Computed values

(2×2)-O/Ru(0001) (0.25 ML, hcp hollow), O atom (bonded to C, and to Ru of the surface) of intact adsorbed benzaldehyde, coverage = 0.99/nm2 | r2SCAN+rVV10 (remark: a bond of the surface opens) | O-C bond distance 1.32 Å | O(adsorbate)-Ru(surface) bond distance 2.03 Å | height above the topmost non-hydrogen atom of the adsorbate-free surface 0.8 Å
dried a-SiO2 slab with a free OH coverage of 1.4 nm⁻² and strained Si exposed at the surface, O atom (bonded to C, and to Si of the surface) of intact adsorbed MeCHO, coverage = 0.69/nm2 | r2SCAN+rVV10 (remark: one small patch, and a learned potential made the glass; the surface is metastable, as it has a lower form; at best metastable, as a reacted form is lower) | O-C bond distance 1.24 Å | O(adsorbate)-Si(surface) bond distance 1.84 Å | height above the topmost non-hydrogen atom of the adsorbate-free surface 0.2 Å
Mo(110), with half a layer of O in threefold hollows (2×1), O atom (bonded to C, and to 2 Mo of the surface) of intact adsorbed tBuCOOH, coverage 0.89 per nm² | r2SCAN+rVV10 | O-C bond distance 1.27 Å | distance from O to the nearest surface Mo atom 2.22 Å | d_max(O–Mo_surf) 2.40 Å | height above the topmost non-hydrogen atom of the adsorbate-free surface 0.8 Å
(-111) face of monoclinic-phase HfO2 hydroxylated to 2.3 terminal and 2.3 bridging OH nm⁻² with 2.3 coadsorbed H2O nm⁻², O atom (in C2H3O2; bonded to C; accepting 3 H bonds from O) of reacted acetic acid (split into C2H3O2 (on Hf) and H (on O)), coverage = 0.76/nm2 | r2SCAN+rVV10 (remark: other products may be lower) | O-C bond distance 1.26 Å | shortest HB length r_HB (H to acceptor, accepted from O–H) 1.63 Å | height above the topmost non-hydrogen atom of the adsorbate-free surface 1.1 Å